DFT results

ωB97M-V//r2SCAN+rVV10 gives the reaction CH3* + H* → CH4(g) (recombinative desorption) at two bonded surface atoms (Ga-CH3 and N-H) on otherwise clean (10-10) surface of GaN subjected to −1.5% strain in the surface plane (cell cross-section 1.28 nm² parallel to the surface) (remark: not checked against measurements) an overall reaction energy, products separated of 1.79 eV, a surface reaction energy excluding product desorption of 1.50 eV and a desorption energy E_des (gaseous product) of 0.29 eV.
r2SCAN-D4/SMD//B3LYP-D4 gives the aqueous cleavage of the Si-Si bond of Si(OH)3-SiF3 (a cluster model of silicon) by HF2⁻ (3 further explicit waters, etchant at 1 mol/L, associative path) (remark: this method missed its lab check) a Gibbs free energy change from the separated reactants to the product complex at 25 °C of -119.6 kJ/mol.
r2SCAN+rVV10//rev-vdW-DF2 predicts that Ta(CH3)NCl2* + H* → TaNCl2* + CH4* on the N-terminated ε-TaN(10-11) surface (remark: this method puts whole depositions too far uphill) has a reaction energy for separately adsorbed reactants and products of 0.31 eV.
rev-vdW-DF2 gives the band of the rock of CH3 bonded to C (mixed with the C-C stretch of CH3 bonded to C; the 3rd highest in wavenumber of 5 such; 4 modes per cell) at the reacting site after the step O-SiMe3* + [AlMe2(OiPr)]2 → O-Al2Me3(OiPr)2* + SiMe4 (earlier: SiMe3(NMe2) binds at O-H and loses NMe2 as HNMe2) on α-cristobalite SiO2(101) with a single-silanol density of 4.9 nm⁻² (cell covering 1.6 square nanometres) (remark: such values missed their lab check in r2SCAN+rVV10; the product may have lower forms) an intensity-weighted average harmonic wavenumber of 909 1/cm.
RPBE on r2SCAN geometries gives the vanadium interstitial in MoN in Pnma, #62 (remark: not checked against measurements; the perfect host can distort, which makes this less sure) a V defect formation energy (reference: elemental bulk V) of 4.60 eV.
PBEsol ΔSCF on r2SCAN geometries gives an Al atom (bonded to 5 O at 1.79 to 2.04 Å; 4.8 Å into the amorphous Al2O3 from the electrode's outer plane) in a stack of metal-insulator-metal structure with Mo(110) electrodes and an amorphous Al2O3 dielectric (remark: atoms' shifts narrowly missed their lab check; one small model of the interface; the stack has a lower, rebuilt form; the oxide's binding energies are probably too high) an Al 2p core-electron binding energy (CEBE) from the Fermi level, with one-line calibration to experiment of 75.18 eV.
RPBE gives interstitial N at the coincidence interface of B20 CoSi(001) with O-terminated α-quartz SiO2(0001) (one solute atom per 1.54 nm², matched at 8:7 surface cells, rotated by 0°, SiO2 strained by 2.9% and 1.8%) (remark: the same calculation in r2SCAN missed its lab check; an idealized interface, with no sites tried inside the SiO2; the partner has distorted; the host has moments that may be an artifact; the interface was relaxed in a higher electronic state; the fracture surfaces are metastable; the conductor would break within itself first; the bare oxygen-rich face may have a lower form) a Rice-Wang change in cleavage work per impurity atom (negative when embrittling), impurity left on the CoSi side of the cleaved interface of -0.54 eV.
r2SCAN on r2SCAN+rVV10 geometries gives an N atom (bonded to 2 C, and to Zn of the surface) of intact adsorbed pyridine on bare zinc-blende ZnS(110) (coverage 0.82 per nm²) (remark: less sure, as electrons probably drifted into a level that the hole pulls down) an atoms-in-molecules (AIM) charge on N with the core vacancy present and its charge counted of -1.22 e and a number of electrons gained by the adsorbate on core-hole formation from Bader analysis, which overestimates the charge transfer of 0.29.
r2SCAN+rVV10 gives a ferroelectric Pca2_1 Hf0.5Zr0.5O2(001) film sandwiched between O-terminated RuO2(100) electrodes under short-circuit conditions (8 cation planes thick, ordered alloy, rutile RuO2 strained to fit the film, abrupt single-domain model, polarization counted from cubic fluorite, with 1 O added for each outermost cation at its top interface, polarized away from the top interface, planes counted from the interface that the polarization points away from) (remark: not checked against measurements) an out-of-plane polar displacement of cations relative to anions in cation layer 7 of 0.18 angstrom.
RPBE//rev-vdW-DF2 gives the reaction Ru(CH2CHCHCH2)(PhEt)* → Ru(CH2CHCHCH2)* + PhEt* on Ru(0001) precovered with 7.5 NH per nm² (1.59 nm² cell, PhEt: ethylbenzene) (remark: an adsorbate's ring lies on the surface, and has nearly left its metal; the layer has a lower arrangement that the search missed; the saddle has no imaginary mode on a rigid slab; the reactant is unbound in this method, so this means little; the top lies below the separated reactants or products) a forward activation barrier from the adsorbed reactant of -0.06 eV.
DD-RSH-CAM predicts that Y on Si's site in Si2CN4 in Aea2 (remark: the carriers may be the host's own; a charge may not be stable; this method missed its lab check) has a (3+/2+) CTL above the VBM of 1.47 eV, a (3+/2+) CTL below the CBM of 5.99 eV, a (2+/0) CTL above the VBM of 1.54 eV and a (2+/0) CTL below the CBM of 5.92 eV.
r2SCAN+rVV10 predicts that a 6-layer MoS2 film with layer sequence AbA BcB AbA BcB CaC BcB (anion sites in capitals, lettered from the bottom) (stacking listed bottom to top, anions in uppercase) (remark: not checked against measurements) has a VBM at Γ relative to the vacuum level above of -5.502 eV, a layer-projected weight of the valence band maximum (VBM) on layer 1 from the bottom of 1 %, a layer-projected weight of the valence band maximum (VBM) on layer 2 from the bottom of 7 %, a layer-projected weight of the valence band maximum (VBM) on layer 3 from the bottom of 17 %, a layer-projected weight of the valence band maximum (VBM) on layer 4 from the bottom of 33 % and a layer-projected weight of the valence band maximum (VBM) on layer 5 from the bottom of 34 %.
dielectric-dependent r2SCAN hybrid on r2SCAN geometries predicts that interstitial F at the Si core of the Lomer edge dislocation in SiC in F-43m (Burgers vector 1/2⟨110⟩, line along ⟨110⟩, glide plane (001), core structure: 5/7 ring, one defect per 12.3 Å of line) (remark: the same calculation in r2SCAN missed its lab check in Si; the crystal between the cell's cores is strongly sheared) has a defect–dislocation interaction energy at defect charge q = +1, with attraction counted as positive of 5.01 eV.
r2SCAN with semicore states predicts that an O atom (bonded to 1 In and 2 Ga at 1.82 to 2.20 Å) in In-Ga-O in the amorphous phase (In:Ga at. ratio 2:1) (sample 7, generated by quenching, no defect introduced) (remark: such values missed their lab check; a learned potential made the glass) has a C_Q(¹⁷O) of 4.84 MHz.
TASK on r2SCAN geometries gives Si3Ge in the P-4m2 structure with 0.521% substitution of Si by As (1.9×10²⁰ cm⁻³) (ordered alloy, neutral dopant supercell, mm2 site bonded to 2 Si and 2 Ge, cell not relaxed after doping (undoped r2SCAN lattice), no spin-orbit) (remark: not checked against measurements; another form is close in energy, and other methods may prefer it) an E_F relative to the CB edge (undoped host, rigid bands, equal number of added electrons) of 0.267 eV and a N(E_F) of the undoped host with rigid bands filled to the same electron concentration of 1.8e+21 per eV per cm³.
optB88-vdW//rev-vdW-DF2 predicts that the surface reaction NH3* → NH2* + H* on aluminum-terminated D023-ZrAl3(110) (remark: not checked against measurements) has a reaction energy for separately adsorbed reactants and products of -0.92 eV.
r2SCAN+rVV10 predicts that a freestanding anatase (I41/amd) TiO2 (101) slab with 4 cation layers (2×1 supercell of 39 Å², on each face 1 O sites each replaced by 2 Cl) (remark: not checked against measurements) has a mean d(M–O_3c) at the surface of 1.96 angstrom and an avg. Bader charge of surface O (CN = 3) of -1.18 e.
DFT-LDA gives polar orthorhombic (Pca21) HfO2 with La on 12.5% of the cation sites and F on 6.25% of the anion sites (stress-free, one quasi-random Hf28La4O60F4 cell, single domain, axis 1 the long one and 3 along the polarization as counted from fluorite) (remark: not checked against measurements) a stiffness coefficient C44 of 84 GPa, a stiffness coefficient C55 of 87 GPa and a stiffness coefficient C66 of 109 GPa.
DD-PBE0 on HSE06 geometries gives the O vacancy complexed with a Ti-for-Zr substitution in monoclinic ZrO2 in P2_1/c, #14 (charge 0, spin 1, on the O site with 3 Zr at a mean 2.09 Å, about C1 symmetry, nucleus: Ti with 6 O at 2.04 to 2.28 Å, part of the defect and with the most spin) a spin density integrated over the atom's Voronoi cell of 1.244 electrons.
GGA-PBEsol gives Ar_W at the 1/2⟨111⟩ screw dislocation in W in Im-3m, #229 (b = 1/2⟨111⟩, line direction ⟨111⟩, defect spacing of 8.2 Å along the line) a distance between Ar and its closest neighboring atom in the bulk of 2.74 angstrom and a q_Löwdin(Ar), bulk of 0.47 e.
HISS gives O-deficient site (V_O) with added Cl close to the a-HfO2/a-InGaZnO4 interface (0.0 Å deep in a-HfO2, measured from interface 1) (remark: one site in one model; includes a wider rearrangement of the stack; not checked against measurements) an energy required to remove the Cl atom to a free neutral atom at fixed defect charge +1 of 5.65 eV.
rev-vdW-DF2 predicts that the elementary step *SiH2I2 → *SiHI2 + *H on Si-terminated C54-TiSi2(111) in the presence of 10.3 preadsorbed CH3 per nm² (1.36 nm² of surface per periodic cell) (remark: this method missed its lab check on clean surfaces' barriers; the surface itself rearranges; the layer rearranges into a lower form than its reference; the layer has a lower arrangement that the search missed; counts from the reactant's rearranged layer; may include a further rebuilding of the surface; the barrier may be too low, as DFT didn't follow the whole path) has a forward activation barrier from the adsorbed reactant of 1.43 eV.
r2SCAN+rVV10 gives the Pd(111)/Al0.67Sc0.33N(0001)/Pt(111) capacitor, listed top to bottom, with wurtzite Al0.67Sc0.33N, short-circuited (8 cation planes thick, ordered alloy with zigzag chains of the rarer cation, fcc Pt and fcc Pd strained to fit the film, abrupt single-domain model, polarized toward the top interface, at the interface that the polarization points toward) (remark: not checked against measurements) an Al(film)–Pd(electrode) contacts per unit interface area of 14.5 per nm², a shortest Al(film)–Pd(electrode) distance of 2.50 angstrom, an average contact length d_avg from aluminum in the film to palladium in the electrode of 2.65 angstrom, a Sc(film)–Pd(electrode) contacts per unit interface area of 14.5 per nm², a shortest Sc(film)–Pd(electrode) distance of 2.53 angstrom and an average contact length d_avg from scandium in the film to palladium in the electrode of 3.09 angstrom.
optB88-vdW//rev-vdW-DF2 gives Rh(100): cyclo[CCHCHCHCHCH]* → cyclo[CCCHCHCHCH]* + H* (remark: not checked against measurements) a reaction energy for separately adsorbed reactants and products of -0.08 eV.
rev-vdW-DF2//r2SCAN+rVV10 predicts that the reaction Mn* + 2 Cl* + 2 HBr(g) → Mn vacancy + MnBr2(g) + 2 HCl(g) at a top Mn atom (originally bonded to 5 Cl) on MnCl2(10-14) (1.58 nm² cell) (remark: r2SCAN+rVV10 missed its lab check on which materials etch) has an overall reaction energy per atom removed of 2.13 eV.
PBEsol at r2SCAN's lattice predicts that a S-for-O substitution complexed with a Na-for-Zn substitution in ZnO (charge +3, C1 but nearly Cs symmetry, local vibrational mode: the highest of 6 found about its light atoms) (remark: its lab check passed, but had no case like this; further local modes may be missing) has a wave number within the harmonic approximation of 755 1/cm.
PBE0-D3(BJ)//ωB97X-D3(BJ) gives the gas-phase oxidative addition Ir(C2H4)(acac) + SiH2Cl2 → IrH(SiHCl2)(C2H4)(acac) (acac: acetylacetonate) (remark: the same calculation in ωB97M-V missed its lab check on transition metals' reaction enthalpies) an enthalpy of reaction at 298 K of -272.0 kJ/mol.
PBEsol + Kubo-Greenwood gives randomly distributed Si_Fe substitutional defects in FeSi2 in P4/mmm, #123 (19% of Fe sites or 6.2 defects per 100 total sites, initial magnetic moments parallel, no phonons, isotropic average) (remark: the true value may be far higher, owing to localization; the host has few or slow carriers, so it may be off severalfold; a cell changed shape, which a film might not allow) a residual electrical resistivity of the up-spin subband alone (initial moments taken as spin up) of 510 uOhm cm and a spin-down residual resistivity (spin antiparallel to the initial moments) of 610 uOhm cm.
HSE06 on r2SCAN geometries predicts that an O atom (bonded to 1 In and 3 Zn; 2.70 Å from the defect) at an O vacancy with one H 3.6 Å away (charge -1; as H on metal; the missing O was bonded to 1 Ga and 3 Zn; the metals nearest to the vacant site are Zn at 1.2 Å, Ga at 1.6 Å, Zn at 2.4 Å, Ga at 3.0 Å and Ga at 3.5 Å) in amorphous In-Ga-Zn oxide (In:Ga:Zn = 1:3:2) (remark: such values missed their lab check; a learned potential made the glass; metals trap two of the electrons, and in HSE06 such forms are almost never as stable as charge +1) has a C_Q(¹⁷O) of -1.94 MHz.
r2SCAN on r2SCAN+rVV10 geometries gives a surface Ir atom (bonded to O and 9 Ir, and to Si of the adsorbate; 1.2 Å below the adsorbate-free surface's top heavy atom) beside intact adsorbed SiBr4 on Ir(111)-(2×2) with 0.25 ML of O in fcc sites (adsorption density 0.98 nm⁻²) (remark: at best metastable, as a reacted form is lower) a Bader charge on Ir in the ground state of -0.12 e and an atoms-in-molecules (AIM) charge on Ir with the core vacancy present and its charge counted of -0.26 e.
RPBE on r2SCAN geometries predicts that Sb migration by the vacancy mechanism in HfN in Fm-3m (on N's site, paired with a vacancy of N) (remark: not checked against measurements) has an E_b(solute–vacancy), with E_b > 0 for attraction of 0.33 eV.
HSE06 hybrid DFT predicts that a Zr-for-Al substitution complexed with a La-for-Al substitution in sapphire (Al2O3) (lowest-energy structure taken separately for each charge) (remark: the supercell may bias an open shell's anisotropy; not checked against measurements) has a slope of the defect formation energy versus biaxial strain in the (001) plane (tensile positive) for charge state 0 of -1005 meV/% and a formation energy change per unit tensile strain under [100] uniaxial stress, defect charge 0 of -352 meV/%.